Simulation summary

Compound	Symmetry	Case	Method	Remark	Result
Sc8AlInN10	P2/m	+4.5% biaxial strain in the (001) plane	DFT (LDA)	-	avg. in-plane stress (+ = tension) 19.62 GPa
NbRu$_{2}$IrO$_{8}$	No. 35	-	DFT (LDA)	-	heat of formation -1.8 eV atom⁻¹
ZrTaC$_{2}$	No. 164	-	DFT-PBE	-	N(E) within ~0.4 eV of E$_{F}$ 0.258 states/eV per atom
GeSSe	No. 156	-	PBE+D3(BJ)	without LO-TO splitting	highest phonon wavenumber at q = 0 (without LO–TO splitting) 376 cm-1
MoW$_{2}$S$_{6}$	-	nanosheet	PET-OMAD-S (machine-learned potential)	-	average in-plane Young's modulus of the sheet 125.5 N/m
Pb$_{2}$Ge$_{5}$Si$_{5}$	No. 156	biaxially strained by +1.6% in the (0001) plane, cell otherwise fixed	DFT-r2SCAN	-	N(E) within ~0.4 eV of E$_{F}$ 0.075 states/eV per atom; E(ε) − E(0) 5.994 meV atom⁻¹; avg. in-plane stress (+ = tension) 2.441 GPa
Mg$_{2}$Hg$_{2}$S$_{3}$Se	No. 156	-	HSE06@PBE	-	calculated minimum direct energy gap 0.979 eV
BaAg$_{2}$GeS$_{4}$	No. 121	-	DFT-PBEsol	-	electron effective mass 0.20 m_0